Simulation summary

MgO (space group Fm-3m), B on Mg's site next to a vacancy of O, charge +3, atom: Mg with 5 O at 1.96 to 2.18 Å, 2.3 Å from the defect by PBEsol ΔSCF on r²SCAN geometries (remark: such values missed their lab check, which had only other elements; the frozen core may make Mg's shifts 10 to 20% too large) → Mg 2p XPS chemical shift relative to the defect-free host 1.63 eV
beta-gallia (space group #12), S_O-Mg_Ga complex, charge +3, on the O site with 3 Ga at 1.84 to 1.94 Å and the Ga site with 6 O at 1.94 to 2.07 Å, atom: Mg with 5 O at 1.93 to 2.20 Å and 1 S at 2.50 Å, part of the defect by r²SCAN ΔSCF (remark: such values missed their lab check, which had only other elements; the frozen core may make Mg's shifts 10 to 20% too large) → Mg 2p binding energy minus that of magnesium substituting for gallium in charge state -1 2.09 eV, initial-state contribution to the Mg 2p core-level shift relative to substitutional Mg on the Ga site in charge state -1 2.17 eV, core-hole screening contribution to the Mg 2p binding-energy shift with respect to substitutional Mg_Ga with charge -1 -0.08 eV
zinc-blende gallium monophosphide, H_i-Mg_Ga complex, charge 0, atom: Mg with 1 H at 1.94 Å and 3 P at 2.39 to 2.42 Å, part of the defect by PBEsol ΔSCF on r²SCAN geometries (remark: such values missed their lab check, which had only other elements; one k-point can split like atoms by about 0.3 eV; the frozen core may make Mg's shifts 10 to 20% too large) → Mg 2p binding energy minus that of magnesium substituting for gallium in charge state -1 0.90 eV
4H-carborundum, Mg_Si-F_C complex, 4H polytype, charge -1, on the C site with 4 Si at 1.89 Å and the Si site with 4 C at 1.89 to 1.90 Å, atom: Mg with 1 F at 1.90 Å and 3 C at 2.06 Å, part of the defect by r²SCAN ΔSCF (remark: such values missed their lab check, which had only other elements; the frozen core may make Mg's shifts 10 to 20% too large) → Mg 2p binding energy minus that of magnesium substituting for silicon in charge state -2 1.17 eV, initial-state contribution to the Mg 2p core-level shift relative to substitutional Mg on the Si site in charge state -2 1.04 eV, core-hole screening contribution to the Mg 2p binding-energy shift with respect to substitutional Mg_Si with charge -2 0.13 eV
HfZrO4 (space group Pc), C on O's site next to Mg on Hf's site, polar orthorhombic phase, Hf and Zr in alternate (001) planes, charge -2, on the O site with 2 Hf at 2.04 to 2.14 Å and 1 Zr at 2.17 Å, atom: Mg with 6 O at 1.98 to 2.40 Å and 1 C at 2.21 Å, part of the defect by HSE06 ΔSCF on r²SCAN geometries (remark: such values missed their lab check, which had only other elements; the frozen core may make Mg's shifts 10 to 20% too large) → Mg 2p binding energy minus that of magnesium substituting for hafnium in charge state -2 -0.41 eV
cubic diamond (carbon), Si_C-Mg_C complex, charge 0, atom: Mg with 9 C at 1.82 to 2.11 Å and 1 Si at 2.20 Å, part of the defect by r²SCAN ΔSCF (remark: such values missed their lab check, which had only other elements; one k-point can split like atoms by about 0.3 eV; the frozen core may make Mg's shifts 10 to 20% too large) → Mg 2p binding energy minus that of magnesium substituting for carbon in charge state -2 4.77 eV, initial-state contribution to the Mg 2p core-level shift relative to substitutional Mg on the C site in charge state -2 4.67 eV, core-hole screening contribution to the Mg 2p binding-energy shift with respect to substitutional Mg_C with charge -2 0.10 eV